{"formula": "Se-doped β-Ga₂O₃ (C2/m, 4.17% of Ga sites substituted, 1.6×10²¹ cm⁻³)", "case": "periodic array of neutral dopants, site beside 4 O, at the undoped r2SCAN lattice, site symmetry m", "xc": "r2SCAN meta-GGA", "remark": "not checked against measurements; another form is close in energy, and other methods may prefer it", "mean nearest-neighbor distance of Se [Å]": 2.044, "shortest nearest-neighbor distance of Se [Å]": 1.838, "longest nearest-neighbor distance of Se [Å]": 2.463, "displacement of Se from the lattice site [Å]": 0.40, "magnetic moment per dopant [μB]": 1, "mean nearest-neighbor distance of the replaced atom in the undoped host [Å]": 1.847}